First-principles data

At the DFT-r2SCAN level, LaAlSi$_2$ in P$\bar{3}$m1 shows a magnetic moment per atom of 0.00 μB/atom.

According to DFT-r2SCAN, Mg$_4$PI$_5$ in P2$_1$/m has a magnetic moment per atom of 0.00 μB/atom.

According to DFT-r2SCAN, KPt$_3$Ga$_2$ in P6/mmm has a magnetic moment per atom of 0.00 μB/atom.

According to DFT-r2SCAN, Co$_2$TaTe$_2$ in P2$_1$/m (remark: the magnetic order is undecided) has a magnetic moment per atom of 0.09 μB/atom.

At the DFT-r2SCAN level, Gd2NH3 in Pn-3m shows a magnetic moment per atom of 0.00 μB/atom.

At the DFT-r2SCAN level, CoTi2Ta2NbO12 in Cmm2 shows a magnetic moment per atom of 0.00 μB/atom.

According to DFT-r2SCAN, V$_2$O$_5$·3H$_2$O in P1 has a magnetic moment per atom of 0.00 μB/atom.

According to DFT-r2SCAN, RuIr$_3$Te$_8$ in P$\bar{3}$m1 has a magnetic moment per atom of 0.00 μB/atom.

At the DFT-HSE06 level, SrYAl$_3$O$_7$ in Cmm2 shows a magnetic moment per atom of 0.00 μB/atom.

At the DFT-r2SCAN level, ZrPt$_5$Si in P4/mmm shows a magnetic moment per atom of 0.00 μB/atom.

At the DFT-r2SCAN level, K2Ba10Si4O19 in P4/m shows a magnetic moment per atom of 0.00 μB/atom.

At the rev-vdW-DF2 level, NaBiMg$_2$ZnTe$_5$ in R3m shows a magnetic moment per atom of 0.00 μB/atom.

At the r2SCAN+rVV10 level, AgS$_3$ in C2 shows a magnetic moment per atom of 0.00 μB/atom.

At the DFT-r2SCAN level, AgGaSi$_3$H$_2$Br$_3$ in P$\bar{1}$ shows a magnetic moment per atom of 0.00 μB/atom.

At the DFT-r2SCAN level, ZnAl$_2$SiN$_4$ in I$\bar{4}$2m shows a magnetic moment per atom of 0.00 μB/atom.

According to DFT-r2SCAN, Ru$_2$Pt in R$\bar{3}$m has a magnetic moment per atom of 0.00 μB/atom.

At the DFT-r2SCAN level, YScCu$_2$Zn$_2$P$_4$ in P3m1 shows a magnetic moment per atom of 0.00 μB/atom.

At the DFT-r2SCAN level, Cs2CuNbTe4 in Fddd shows a magnetic moment per atom of 0.00 μB/atom.

According to DFT-r2SCAN, chalcopyrite CuAlTe$_2$ has a magnetic moment per atom of 0.00 μB/atom.

At the DFT-r2SCAN level, CaLaAl in P6$_3$/mmc shows a magnetic moment per atom of 0.00 μB/atom.

According to r2SCAN+rVV10, Cs2Li5Sb2 in P-3m1 has a magnetic moment per atom of 0.00 μB/atom.

At the DFT-r2SCAN level, Th4Os3 in I-43d shows a magnetic moment per atom of 0.00 μB/atom.

According to DFT-r2SCAN, Ba18Y11BiMo6O54 in C2/m has a magnetic moment per atom of 0.00 μB/atom.

At the DFT-r2SCAN level, SnGeO3 in R-3 shows a magnetic moment per atom of 0.00 μB/atom.

At the r2SCAN+rVV10 level, Zr2Se in Pnnm shows a magnetic moment per atom of 0.00 μB/atom.

At the DFT-r2SCAN level, Na$_2$LaAcO$_2$N$_2$H$_2$ in C2/m shows a magnetic moment per atom of 0.00 μB/atom.

At the r2SCAN+rVV10 level, B$_2$AsP in I$\bar{4}$2d shows a magnetic moment per atom of 0.00 μB/atom.

At the PBE0 level, NaLiCa$_2$Lu$_2$Si$_2$O$_8$F$_4$ in I4$_1$/acd shows a magnetic moment per atom of 0.00 μB/atom.

At the DFT-r2SCAN level, NaCu$_6$O$_8$ in Pmn2$_1$ shows a magnetic moment per atom of 0.07 μB/atom.

According to r2SCAN+rVV10, SrCa$_2$GeI$_2$ in C2 has a magnetic moment per atom of 0.00 μB/atom.

According to r2SCAN+U, Ba$_2$FeTaO$_6$ in Fm$\bar{3}$m has a magnetic moment per atom of 0.00 μB/atom.

According to DFT-r2SCAN, V$_9$S$_{11}$ in C2/m (remark: the magnetic order is undecided) has a magnetic moment per atom of 0.00 μB/atom.